DFT results

Q: What does PBE+D3(BJ) give for a two-dimensional crystal of CdI2-type nickel dioxide (3 monolayers)?
A: The energy of cleavage is 0.3 J/m^2.